Simulation summary

According to G0W0@ωB97X-D3(BJ)//ωB97X-D3(BJ), gaseous Sn(tBu)(NMe2)3 (name: (tert-butyl)tris(dimethylamido)tin) (remark: not checked against measurements) has an E$_B$ of occupied level 8 (numbered from the HOMO, degenerate levels grouped) of 13.2 eV, an E$_B$ of occupied level 9 (numbered from the HOMO, degenerate levels grouped) of 13.5 eV, an E$_B$ of occupied level 10 (numbered from the HOMO, degenerate levels grouped) of 13.8 eV, an E$_B$ of occupied level 11 (numbered from the HOMO, degenerate levels grouped) of 14.6 eV, an E$_B$ of occupied level 12 (numbered from the HOMO, degenerate levels grouped) of 15.0 eV and an E$_B$ of occupied level 13 (numbered from the HOMO, degenerate levels grouped) of 15.5 eV.
According to G0W0@ωB97X-D3(BJ)//ωB97X-D3(BJ), gaseous borazine (remark: not checked against measurements) has an E$_B$ of occupied level 8 (numbered from the HOMO, degenerate levels grouped) of 26.4 eV and an E$_B$ of occupied level 9 (numbered from the HOMO, degenerate levels grouped) of 28.0 eV.
At the G0W0@ωB97X-D3(BJ)//ωB97X-D3(BJ) level, gaseous Ga(OEt)3 (name: triethoxogallium) (remark: not checked against measurements) shows an E$_B$ of occupied level 8 (numbered from the HOMO, degenerate levels grouped) of 14.8 eV, an E$_B$ of occupied level 9 (numbered from the HOMO, degenerate levels grouped) of 15.5 eV, an E$_B$ of occupied level 10 (numbered from the HOMO, degenerate levels grouped) of 15.5 eV, an E$_B$ of occupied level 11 (numbered from the HOMO, degenerate levels grouped) of 16.3 eV, an E$_B$ of occupied level 12 (numbered from the HOMO, degenerate levels grouped) of 16.8 eV and an E$_B$ of occupied level 13 (numbered from the HOMO, degenerate levels grouped) of 20.3 eV.
At the G0W0@ωB97X-D3(BJ)//ωB97X-D3(BJ) level, gaseous AlMe3(NMe3) (name: trimethyl(trimethylamine)aluminium) (remark: not checked against measurements) shows an E$_B$ of occupied level 8 (numbered from the HOMO, degenerate levels grouped) of 16.9 eV, an E$_B$ of occupied level 9 (numbered from the HOMO, degenerate levels grouped) of 17.5 eV, an E$_B$ of occupied level 10 (numbered from the HOMO, degenerate levels grouped) of 20.9 eV, an E$_B$ of occupied level 11 (numbered from the HOMO, degenerate levels grouped) of 21.0 eV, an E$_B$ of occupied level 12 (numbered from the HOMO, degenerate levels grouped) of 23.9 eV and an E$_B$ of occupied level 13 (numbered from the HOMO, degenerate levels grouped) of 29.9 eV.
According to G0W0@ωB97X-D3(BJ)//ωB97X-D3(BJ), gaseous InH3(SMe2) (name: (dimethyl sulfide)trihydridoindium) (remark: not checked against measurements) has an E$_B$ of occupied level 8 (numbered from the HOMO, degenerate levels grouped) of 16.1 eV, an E$_B$ of occupied level 9 (numbered from the HOMO, degenerate levels grouped) of 16.3 eV, an E$_B$ of occupied level 10 (numbered from the HOMO, degenerate levels grouped) of 20.5 eV, an E$_B$ of occupied level 11 (numbered from the HOMO, degenerate levels grouped) of 23.4 eV, an E$_B$ of occupied level 12 (numbered from the HOMO, degenerate levels grouped) of 23.7 eV and an E$_B$ of occupied level 13 (numbered from the HOMO, degenerate levels grouped) of 26.1 eV.
According to G0W0@ωB97X-D3(BJ)//ωB97X-D3(BJ), gaseous SnH3Ph (name: trihydrido(phenyl)tin) (remark: not checked against measurements) has an E$_B$ of occupied level 8 (numbered from the HOMO, degenerate levels grouped) of 15.0 eV, an E$_B$ of occupied level 9 (numbered from the HOMO, degenerate levels grouped) of 15.4 eV, an E$_B$ of occupied level 10 (numbered from the HOMO, degenerate levels grouped) of 16.6 eV, an E$_B$ of occupied level 11 (numbered from the HOMO, degenerate levels grouped) of 17.5 eV, an E$_B$ of occupied level 12 (numbered from the HOMO, degenerate levels grouped) of 19.6 eV and an E$_B$ of occupied level 13 (numbered from the HOMO, degenerate levels grouped) of 23.5 eV.
According to G0W0@ωB97X-D3(BJ)//ωB97X-D3(BJ), gaseous Al(iPr)Cl2 (name: dichloro(isopropyl)aluminium) (remark: not checked against measurements) has an E$_B$ of occupied level 8 (numbered from the HOMO, degenerate levels grouped) of 14.0 eV, an E$_B$ of occupied level 9 (numbered from the HOMO, degenerate levels grouped) of 14.5 eV, an E$_B$ of occupied level 10 (numbered from the HOMO, degenerate levels grouped) of 14.7 eV, an E$_B$ of occupied level 11 (numbered from the HOMO, degenerate levels grouped) of 15.6 eV, an E$_B$ of occupied level 12 (numbered from the HOMO, degenerate levels grouped) of 15.9 eV and an E$_B$ of occupied level 13 (numbered from the HOMO, degenerate levels grouped) of 19.5 eV.
According to G0W0@ωB97X-D3(BJ)//ωB97X-D3(BJ), gaseous InCl2(NiPr2) (name: dichloro(diisopropylamido)indium) (remark: not checked against measurements) has an E$_B$ of occupied level 8 (numbered from the HOMO, degenerate levels grouped) of 12.3 eV, an E$_B$ of occupied level 9 (numbered from the HOMO, degenerate levels grouped) of 12.4 eV, an E$_B$ of occupied level 10 (numbered from the HOMO, degenerate levels grouped) of 12.9 eV, an E$_B$ of occupied level 11 (numbered from the HOMO, degenerate levels grouped) of 13.3 eV, an E$_B$ of occupied level 12 (numbered from the HOMO, degenerate levels grouped) of 14.0 eV and an E$_B$ of occupied level 13 (numbered from the HOMO, degenerate levels grouped) of 14.4 eV.
At the G0W0@ωB97X-D3(BJ)//ωB97X-D3(BJ) level, gaseous TeH(OMe) (name: hydrido(methoxo)tellurium) (remark: not checked against measurements) shows an E$_B$ of occupied level 8 (numbered from the HOMO, degenerate levels grouped) of 22.5 eV and an E$_B$ of occupied level 9 (numbered from the HOMO, degenerate levels grouped) of 30.9 eV.